Q: What does DFT-r2SCAN give for Hf3Ni2Si3 in Cmcm?
A: The bulk modulus is 180 GPa.

Task: estimate the DFT-r2SCAN result for VNb2C2 in R-3m, No. 166.
Answer: bulk modulus 247 GPa

Task: estimate the DFT-r2SCAN result for K2GeAs2 in Ibam, No. 72.
Answer: bulk modulus 23 GPa

Q: What does DFT-r2SCAN give for V15TaSi8O56 in R3, No. 146?
A: The bulk modulus is 66 GPa.